Calculations on the (121) Ag13Cu4Te3I15 surface [Pmm2] with r2SCAN+rVV10 (remark: perhaps lowered by a distortion) yield a surface energy per unit area of 0.2 J/m2.

Calculations on the (112) Cd2V2O7 surface [I41md] with r2SCAN+U (remark: may be polar) yield a surface energy per unit area of 0.9 J/m2.

Calculations on the (101) aeschynite-type CaTa2O6 surface with r2SCAN yield a surface energy per unit area of 1.1 J/m2.

With r2SCAN, we obtain for the (-131) surface of NaLi4Mg4Zn5BeAl5Te20 [P1] (remark: may be polar) a surface energy per unit area of 0.4 J/m2.

With r2SCAN, we obtain for the (011) LiAlW2N4 surface [Pnnm] a surface energy per unit area of 2.7 J/m2.

Calculations on the (111) Rh2ZrSn surface [I4/mmm] with r2SCAN yield a surface energy per unit area of 1.7 J/m2.

Calculations on the (110) surface of Al2SbAs [Pmn21] with r2SCAN yield a surface energy per unit area of 0.6 J/m2.

Calculations on the (01-13) AcO surface [P-3m1] with r2SCAN+rVV10 yield a surface energy per unit area of 0.8 J/m2.

Calculations on the (010) surface of Rb4La4Ta6ReSbO28 [Cm] with r2SCAN (remark: perhaps lowered by a distortion) yield a surface energy per unit area of 1.2 J/m2.

Calculations on the (1-10) K2Mo2O7 surface [P-1] with PBEsol yield a surface energy per unit area of 0.2 J/m2.

Calculations on the (30-2) surface of Hf2Zr6C5O4 [C2/m] with r2SCAN yield a surface energy per unit area of 1.5 J/m2.

With r2SCAN, we obtain for the (0001) surface of MnMoN2 [P63/mmc] a surface energy per unit area of 1.8 J/m2.

With r2SCAN, we obtain for the (110) WFeSi surface [F-43m] (NM calculation) a surface energy per unit area of 3.2 J/m2.

With r2SCAN+rVV10, we obtain for the (221) ordered BeTe0.5Se0.5 surface [Cmmm] a surface energy per unit area of 0.5 J/m2.

Calculations on the (211) AgHgTeI surface [Pmma] with r2SCAN+rVV10 (remark: perhaps lowered by a distortion) yield a surface energy per unit area of 0.3 J/m2.

Calculations on the (001) Ti2ZnN surface [C2/m] with r2SCAN yield a surface energy per unit area of 1.4 J/m2.